DFT results

one-shot HSE06 on r2SCAN+rVV10 orbitals and geometries gives a free-standing (001) film of 6 cation layers cut from polar orthorhombic (Pca21) ZrO2 (polar axis c, with 1 × (O replaced by NH) on each face per 27 Å² cell, faces named by its polarization as cut) (remark: not checked against measurements; the film left that phase as it relaxed, and what it became depends on the search; rough, as the bare film leaves this phase) an energy of reaction of the bare film with NH3 to release H2O, per O replaced by NH (exothermic if negative) of 0.806 eV. one-shot HSE06 on r2SCAN+rVV10 orbitals and geometries gives a polar o-phase (Pca21) HfO2 (011) film with 8 layers of metal ions and vacuum on both sides (spontaneous polarization along c, positive termination takes up 2 OH⁻ and negative termination 2 H⁺, both per 37 Å²) (remark: not checked against measurements; includes the effect of the field from its faces' net charge; it may have no barrier to the lower form; rough, as the bare film leaves this phase; only metastable) an energy of reaction of the pristine film with H2O, per charge pair formed on its faces (negative if exothermic) of -0.448 eV. LDA on r2SCAN+rVV10 geometries gives a polar o-phase (Pca21) Hf0.5Zr0.5O2 (001) film with 4 layers of metal ions and vacuum on both sides (c as the polar axis, Hf layers alternating with Zr layers, 26 Å² surface cell with 2 H2O added to each side and 1 H⁺ removed from the positive side and placed on the negative side) (remark: not checked against measurements; rough, as the bare film leaves this phase) a cumulative H2O adsorption energy per cell on the initially bare film (negative if energetically favoured) of -7.854 eV.